Compound	Space group	Case	measured	Functional	Calculated energy gap [eV]
Pt3Ag7	C2/m	(001) plane strained biaxially by +1.5%	-	HSE06	0.00
V5NiGe4	Pm	-	-	BEEF-vdW	0.00
Ti4CuNi	P4/mmm	at a pressure of 4 GPa	-	HSE06	0.00
CaSiSeO6	P312	-	-	HSE06	5.33
SmCr2Si2	I4/mmm	-	-	HSE06	0.00
RbLiSe	P4/nmm	-2.4% uniaxial strain along [100]	-	r2SCAN+D3(BJ)	3.04
Ag2ZnBr2I2	P1	-	-	GFN1-xTB (tight binding)	2.99
triclinic CuWO4	P-1	-1.2% biaxial strain in the (001) plane	unstrained CuWO4 (P-1): band gap = 2.3 eV	PBEsol	0.00
ordered Ga0.375Al0.625P0.875As0.125	R3m	-	-	HSE06	2.14
delta-AuSn	P63/mmc	under uniaxial strain of -0.75% in the [0001] direction	unstrained AuSn (B8_1, P63/mmc): band gap = 0 eV (a metal, no gap)	TASK	0.00
Sr2ZnBN3	P4/mmm	-	-	sX-LDA	0.00
ordered Hg0.25Zn0.75Se0.5Te0.5	Pmm2	-	-	r2SCANh	1.29
Pd3Co2In2	C2/m	(100) plane strained biaxially by +1.5%	-	PBEsol	0.00
Cr4AgHgSe8	F-43m	spins tetrahedral	-	WC	0.00
MnNi2Li	Fm-3m	-	-	PBEsol+DMFT	0.00
Pb4SnSe2Te3	Imm2	-	-	LAK	1.15